Calculated properties

Within DFT-HSE06, Ti2Cu3Ga (space group No. 123) (fixed Ti2Ru3Ga cell) is found to have a spin polarization around the Fermi energy of 21.84 % and a largest single-site spin moment (m_max) of 0.711 Bohr magnetons.
Within WC, CaCuF6 (space group R-3) is found to have a spin polarization around the Fermi energy of 99.92 % and a largest single-site spin moment (m_max) of 0.467 Bohr magnetons.
Within BEEF-vdW, FeIr7 (space group No. 225) (at 5 GPa) (remark: not the ground state) is found to have a spin polarization around the Fermi energy of 14.72 % and a largest single-site spin moment (m_max) of 3.079 Bohr magnetons.